Compound & Space group & System & Functional & Remark & Ionization energy [eV] \\
\hline
HgGa$_{2}$Se$_{2}$ & - & (010)-oriented film, about 9 Å thick ({11-20} on the underlying hexagonal axes), with Te for the outermost Se & TASK & - & 4.92 \\
rubidium pentafluoroantimonate & Cmcm & (001)-oriented surface, 13.6 Å film & r2SCAN & - & 6.38 \\
BiSb$_{2}$GaSe$_{6}$ & - & atomically thin sheet & GAM & doubtful & 5.18 \\
GaAl$_{2}$PSb$_{2}$ & Cm & (010)-oriented surface, 4.2 Å film & PBEsol & - & 5.27 \\
Ca$_{2}$CdBi$_{2}$ & Cmc2$_{1}$ & (100)-oriented surface, 9.5 Å film & PBEsol+D3(BJ) & - & 3.99 \\
NaCaP & F-43m & (110) surface, 4.7 Å film & TASK & - & 3.40 \\
FrGaSSe & P$\bar{1}$ & (110)-oriented surface, 10.6 Å film & TASK & - & 5.13 \\
rubidium hafnium chloride & - & (10$\bar{1}$1)-oriented film, about 12 Å thick ({111} on the underlying cubic axes) & r2SCAN & - & 7.25 \\
YbCeSe$_{3}$ & Cmcm & (100)-oriented surface, 6.0 Å film & HSE06 & - & 5.20 \\
AlBN2 & P-4m2 & (100) surface, 12.6 Å film & HSE12s & - & 6.51 \\
Pb$_{4}$SnSe$_{4}$Te & R$\bar{3}$m & (11$\bar{2}$0)-oriented surface, 8.7 Å film & vdW-DF2 & - & 4.87 \\
AuAlS2 & P2/c & (010) surface, 10.6 Å film & PBEsol & - & 5.28 \\
gray tin (tin) & - & (311)-oriented surface, 7.9 Å film, hydrogen-capped & r2SCAN & - & 5.01 \\
CaSnF6 & Fm-3m & (001) surface, 12.7 Å film & HSE12s & - & 11.46 \\
Mg$_{2}$GeSe$_{4}$ & I$\bar{4}$2m & (101)-oriented surface, 5.2 Å film & HSE06 & - & 6.96 \\
Zr$_{3}$S$_{5}$Te & P31m & atomically thin sheet, 3 layers & r2SCAN+D3(BJ) & doubtful & 6.17 \\